r2SCAN predicts that Sc6Ga2O (space group Fm-3m) has a Poisson's ratio ν_H in the Hill approximation of 0.279, an isotropic aggregate V_P of 5.860 km/s, a polycrystalline transverse sound velocity of 3.242 km/s and a Debye temperature derived from elastic moduli of 406.3 K.